Calculated properties

| Compound | System | Functional | Remark | Log10 of the permeability in mol/(m s Pa) (that cell's, dilute gas, 25 °C) | Log10 of the permeability in mol/(m s Pa) (that cell's, dilute gas, 200 °C) | Log10 of the permeability in mol/(m s Pa) (that cell's, dilute gas, 400 °C) | Log10 of the permeability in mol/(m s Pa) (that cell's, dilute gas, 900 °C) |
|---|---|---|---|---|---|---|---|
| glassy SiO₂ of low density | one H2 molecule, at one supercell's bottleneck, ringed by 8 Si and 8 O atoms and centred 2.79 Å from the nearest atom of the empty host, with a closest H–O contact of 2.58 Å | transition-state theory on r2SCAN+rVV10 | not checked against measurements; the glass is a bond-switching model; may be far too high, as there is hardly a barrier; uncertain by an order of magnitude or more; a real film may be far more permeable | -12.1 | -12.1 | -12.0 | -11.8 |